1. HfO2/SiO2 on s-Si0.75Ge0.25(001) (pseudomorphic to Si), O atom (bonded to 2 Si at 1.60 to 1.62 Å with an angle of 163°; 3.5 Å from the defect's centre; 2.6 Å into the amorphous SiO2 from the Si0.75Ge0.25/SiO2 interface at the channel's lower face) at a Si dangling bond (backed by two Ge and one Si) with P in place of the Si (charge 0; 0.5 Å into the Si0.75Ge0.25 from the Si0.75Ge0.25/SiO2 interface at the channel's lower face) in a stack: DFT-HSE06 (remark: one small model of the interface; the alloy is an ordered stand-in) ground-state intrinsic atomic orbital charge q_IAO of O -0.93 e
2. Si(001)–HfO2 interface, O atom (bonded to 4 Hf at 2.05 to 2.30 Å; 2.5 Å from the defect's centre; 3.4 Å into the amorphous HfO2 from the interface) at an O vacancy (charge +2; 2.7 Å into the amorphous HfO2 from the interface) in a stack: DFT-HSE06 (remark: one small model of the interface; includes a wider rearrangement of the stack; atoms move off their sites) ground-state intrinsic atomic orbital charge q_IAO of O -0.77 e
3. amorphous ZrO2 on amorphous Al2O3, O atom (bonded to 1 Al at 1.77 Å and 2 Zr at 1.96 to 2.62 Å; 1.5 Å from the defect's centre; 0.3 Å into the amorphous ZrO2 from the interface) at an O vacancy (charge +2; 1.1 Å into the amorphous Al2O3 from the interface) in a stack: DFT-HSE06 (remark: one small model of the interface) ground-state intrinsic atomic orbital charge q_IAO of O -0.83 e
4. monoclinic HfO2(001) on amorphous SiO2, O atom (bonded to 1 Si at 1.57 Å and 1 Hf at 2.00 Å with an angle of 152°; 3.1 Å from the defect's centre; 1.5 Å into the amorphous SiO2 from the interface) at an O vacancy with added 2 H (charge -2; 1.2 Å into the monoclinic HfO2 from the interface) in a stack: DFT-HSE06 (remark: one small model of the interface) ground-state intrinsic atomic orbital charge q_IAO of O -0.84 e